Computed values

wurtzite gallium nitride, boron–vacancy defect pair (B_Ga–Vac_Ga), C1 geometry, q = -1; RPBE at r2SCAN's lattice; mean distance from B to 2 N neighbours (for the defect's B): 1.609 Å